Formula, Symmetry, System, Functional, Remark, Result
GaInSeTe, "P-6m2, No. 187", (0001)-plane biaxial strain: +1%, PBE+D3(BJ), "doubtful: differences from other cells or methods may come from unequal k-meshes, smearings or other settings", lowest optical phonon at the zone centre (negative if imaginary) 18.26 cm⁻¹
Al4PAs2Sb, Pmm2, -0.5% uniaxial strain along [001], GLLB-SC, -, calculated band gap 1.78 eV
CSiO4, Cmmm, -, DFT-PBE, doubtful, hole mass (harmonic mean over directions) 2.496 m_e
InScO3, "I4/mcm, No. 140", -, r2SCAN+rVV10, -, calculated band gap 1.79 eV